- TbAs (100) (Fm-3m)/SnO (001) (P4/nmm): r²SCAN+rVV10 with HSE06 band edges (remark: this method failed a lab check: a barrier's change between two metals on one substrate; 4f levels left out) n-type Schottky barrier height -0.08 eV, p-type Schottky barrier height 0.32 eV